Calculated properties

[DD-r2SCAN] GaAs, vacancy–Se complex (Va_Ga–Se_As), ground-state configuration in each charge state (remark: the spin is unsure): lowest principal elastic dipole moment at charge 0 (positive sign: defect expands the lattice) = -7.2 eV, intermediate eigenvalue of the elastic dipole tensor in charge state 0 (positive for lattice expansion) = -7.2 eV, highest principal component of the elastic dipole tensor, P_max (charge state 0, positive for expansion of the host) = 0.3 eV
[GGA-PBEsol] interfacial Pd at coincident Cu(111)/Ti(0001), one solute atom per 0.66 nm², with Ti strained -0.6% and -0.6% to fit a 4:3 surface-cell match at 30° rotation (remark: not checked against measurements; an idealized interface, with no sites tried inside the Ti): min E_seg vs. substitutional solute in bulk Cu (E_seg < 0: segregation favored) = -0.39 eV
[harmonic transition-state theory on optB88-vdW//rev-vdW-DF2] Ni(CO)* → Ni* + CO* step on aluminum-terminated Ni2Al3(10-11) (remark: the same calculation in rev-vdW-DF2 missed its lab check on barriers): log10(k_1/s⁻¹), forward step, T = 200 °C = 3.5, log10(k_1/s⁻¹), forward step, T = 300 °C = 5.1, log10(k_1/s⁻¹), forward step, T = 400 °C = 6.2, 300 °C reverse rate constant per site at unit coverages, log10(k/s⁻¹) = 9.6
[one-shot HSE06 on r2SCAN+rVV10 orbitals and geometries] unsupported orthorhombic GeO2(110) film (α-PbO2 type, Pbcn, 4 cation layers), top and bottom surfaces each with 2 H2O added per 33 Å², Miller indices of the 4.3 × 5.3 × 4.8 Å cell (remark: the same calculation in r2SCAN+rVV10 missed its lab check): surface energy σ (mean of both faces, relative to the crystal and free H2O at 0 K) = -0.4 J/m², [E(slab + n H2O) − E(bare slab) − n E(H2O)]/n = -1.698 eV
[r2SCAN molecular dynamics] GaN in P6_3mc, No. 186, N PKA, wurtzite-type, 192-atom supercell at 0 K, one trajectory, recoil atom 4-fold coordinated by Ga, launched with 15.7 eV along [0.45 -1 0.55 0.56], 32° from head-on with a bonding partner, Ga atom 1.6 Å along the launch line and 1.0 Å off it: displacement of the primary knock-on atom from its lattice site at 2.29 fs = 0.33 Å, displacement of the primary knock-on atom from its lattice site at 3.83 fs = 0.54 Å, displacement of the primary knock-on atom from its lattice site at 5.4 fs = 0.73 Å, displacement of the primary knock-on atom from its lattice site at 8.04 fs = 0.97 Å, displacement of the primary knock-on atom from its lattice site at 11.37 fs = 1.19 Å, displacement of the primary knock-on atom from its lattice site at 17.4 fs = 1.54 Å
[LDA on r2SCAN+rVV10 geometries] a shorted capacitor of polar (Pca21) HfO2 (001) between Mo(110) electrodes, 8 cation planes thick, bcc Mo strained to fit the film, abrupt single-domain model, polarization counted from cubic fluorite, with 1/2 N added for each outermost cation at its top interface, polarized away from the top interface (remark: not checked against measurements): out-of-plane electric field in the film (negative when opposite to the polarization) = 2.3 MV/cm
[HISS] a Ga dangling bond (backed by three As) with Ge in place of the Ga near the interface of Al2O3 on In0.5Ga0.5As(110), 0.8 Å into the In0.5Ga0.5As from interface 2, the lower (110) face of In0.5Ga0.5As against Al2O3 (remark: one site in one model; the same calculation in HSE06 missed its lab check): +2/+1 trap level above the In0.5Ga0.5As valence band edge = 0.10 eV, +1/0 trap level above the In0.5Ga0.5As valence band edge = 0.40 eV
[harmonic transition-state theory on RPBE//rev-vdW-DF2] the reaction Rh(C2H4)2(Cp)* → Rh(C2H4)(Cp)* + C2H4* on Rh(100) (remark: an adsorbate's ring lies on the surface, and has nearly left its metal; an earlier saddle may be higher): log10(k_1/s⁻¹), forward step, T = 200 °C = 10.8, log10(k_1/s⁻¹), forward step, T = 300 °C = 11.1, log10(k_1/s⁻¹), forward step, T = 400 °C = 11.3
[r²SCAN] a-InZnO (In:Zn = 1:1), Zn atom (bonded to 4 O; 3.28 Å from the defect) at an O vacancy holding two H (charge +2; as one H on metal and a hydroxyl; the missing O was bonded to 3 In; nearest metals In at 1.9 Å, In at 2.3 Å, In at 2.7 Å, Zn at 3.3 Å and Zn at 3.4 Å) (remark: not checked against measurements; a learned potential made the glass; includes a lasting rearrangement of the glass; without the cell's charged background, about 0.2 eV higher per unit of positive charge; with the core hole its sign may differ): initial-state zinc 1s core-electron binding energy minus its mean value in the film without defects = -0.03 eV, Zn 1s BE shift (initial state only, same atom, defective minus pristine) = -0.09 eV
[RPBE//rev-vdW-DF2] CH3Cl* → CH3* + Cl* on η2-CuAl(001) (Al/Cu-terminated, axis convention b < c < a): activation barrier relative to the adsorbed reactant = 0.59 eV, E_TS relative to the gas-phase reactant = 0.60 eV
[r2SCAN with semicore states] amorphous In-Ga oxide (In:Ga = 2:1), In atom (bonded to 6 O at 2.09 to 2.40 Å), defect-free, quenched sample 6 (remark: such values missed their lab check, which had only other elements; a learned potential made the glass; the sign means little, as η is near 1): ¹¹⁵In NMR quadrupolar coupling parameter C_Q = 132 MHz
[binary-encounter-Bethe (BEB) theory on G0W0 levels//ωB97X-D3(BJ)] gaseous Bi(NH2), name: amidobismuth (remark: this method missed its lab check): peak total electron-impact ionisation cross-section = 8.36 Å²
[rev-vdW-DF2] substitutional Hf at a lattice site 2.0 Å below the ferromagnetic Ni(111) surface (remark: this method missed its lab check on pure metals): Hf-on-Ni substitutional formation energy E_form with chemical potentials from the elemental solids (Ni ferromagnetic) = -1.54 eV, segregation energy relative to the equivalent site 4.0 Å below the surface (negative if this site is favored) = -0.33 eV
[LAK on r2SCAN geometries] 4H-SiC (P63mc) with Pb on 2.78% of the C sites (1.3×10²¹ cm⁻³), periodic array of neutral dopants, site beside 4 Si (hexagonal), at the undoped r2SCAN lattice, site symmetry 3m, no spin-orbit coupling (remark: the same calculation in HSE06 missed its lab check; another form is close in energy, and other methods may prefer it; other states lie between the host-like edges): calculated Δ(E_C − E_V) on doping for the host-like band edges = 0.096 eV
[PBEsol ΔSCF on r2SCAN+rVV10 geometries] β-Si3N4(0001) slab terminated by 6.0 NH2 and 6.0 NH per square nanometer of surface, C atom (in a molecule with no bond to the surface; bonded to 3 H and N; one of 4 alike) of intact adsorbed Mo(NtBu)2(NMe2)2, 0.67 nm⁻² coverage (remark: its lab check passed, but had no case like this): E_B(C 1s) (adsorbate-free surface E_vac = 0, calibrated to one experimental line) = 289.81 eV
[r²SCAN] In-Ga-Zn oxide (amorphous, 2:3:1 metal atomic ratio), Ga atom (bonded to 5 O; 3.06 Å from the defect) at an O vacancy holding two H (charge 0; as two H on metals; the missing O was bonded to 1 In and 2 Ga; nearest metals In at 1.9 Å, Ga at 2.0 Å, Ga at 2.5 Å, Ga at 3.2 Å and Ga at 3.6 Å) (remark: such values missed their lab check; a learned potential made the glass; includes a lasting rearrangement of the glass): C_Q(⁷¹Ga) = 10.8 MHz, asymmetry parameter η of the electric field gradient tensor = 0.60
[r2SCAN+rVV10 on r2SCAN geometries] an extra Mo atom in amorphous Y2Si2O7, charge +3, Fermi level at mid-gap, mean over cells' lowest sites (remark: not checked against measurements; a learned potential made the glass): solution energy with bulk molybdenum as the reference state = 2.19 eV, solution energy relative to an isolated Mo atom = -3.80 eV
[RPBE//rev-vdW-DF2] Pt(CH2CHCH2)2* dissociation into Pt(CH2CHCH2)* and CH2CHCH2* on Pt(111): activation barrier relative to the adsorbed reactant = 0.51 eV, E_TS relative to the gas-phase reactant = -0.70 eV
[LC-ωPBE-D3(BJ)/SMD//B3LYP-D4] HF attack on a Si(OH)3-OSi(OH)3 cluster representing SiO2 with Si–O bond rupture in aqueous medium, 4 extra explicit H2O, [etchant] = 1 M, associative alternative to the lowest pathway found (remark: this method missed its lab check): ΔG‡ at 25 °C (maximum rise in G from the reactants or any prior minimum) = 67.9 kJ mol⁻¹
[r2SCAN+rVV10] a single Al adatom on Au(111) under 3% of biaxial tension: ΔE(hcp − fcc) = 0.008 eV
[r²SCAN] corundum (Al2O3), Ge–C complex (Ge_Al–C_O), charge +1, C1 symmetry, local vibrational mode: the only one (remark: its lab check passed, but had no case like this; may lie within the host's longitudinal optical band): harmonic isotope shift ν(¹³C) − ν(¹²C) for substitution of the defect C atom = -29.3 cm-1
[rev-vdW-DF2] Ni(tmeda)(C2H5)Cl adsorbed on Al-terminated NiAl(100), tmeda: tetramethylethylenediamine (remark: a bond is so stretched that an adsorbate may be little more than its pieces; a pose with a barely broken bond is lower; some starts fell apart, so it may be short-lived): shortest Ni–Al bond length between adsorbate and surface = 2.48 Å, shortest H–Al bond length between adsorbate and surface = 2.02 Å, shortest Cl–Al bond length between adsorbate and surface = 2.45 Å, nickel–carbon bond length in the adsorbate = 1.95 Å, longest carbon-carbon bond length in the adsorbate = 1.53 Å, longest C-N bond length in the adsorbate = 1.48 Å
[RPBE on r2SCAN geometries] Mo3Al in Pm-3n, Sc on Mo's site, rich limits set by the pure elements or spontaneous vacancies, ignoring other compounds (remark: not checked against measurements): defect formation energy of dissolved Sc, Mo-rich chemical potentials, bulk Sc reference = 0.56 eV, defect formation energy of dissolved Sc, Al-rich chemical potentials, bulk Sc reference = 0.25 eV
[r2SCAN+rVV10] Cu_1 on Mo(211) (remark: the slab's magnetism may be an artefact): energy change for site exchange with a surface atom = 0.880 eV